Calculated properties

r2SCAN+rVV10 gives the reaction [C6H17N2Si]* + Mo(MeCp)(CO)2(NO) → [C6H17N2Si]Mo(MeCp)(CO)(NO)* + CO (Mo(MeCp)(CO)2(NO) = dicarbonyl(methylcyclopentadienyl)(nitrosyl)molybdenum) at a full inhibitor layer of bis(dimethylamino)dimethylsilane (bound by SiMe2(NMe2)2 → SiC6H17N2* + ½ H2; 2.0 per nm²) on Mo (110), bare (cell footprint 1.54 nm²) (remark: not checked against measurements) a reaction energy (from the separated reactants to the adsorbed products) of 1.06 eV.